DFT results

Within DFT-r2SCAN, RhZnSn4 (I4/mcm) is found to have a heat of formation of -0.10 eV/atom. Ca5Ag2 (C2/c) was studied in DFT-r2SCAN, where its heat of formation equals -0.20 eV/atom.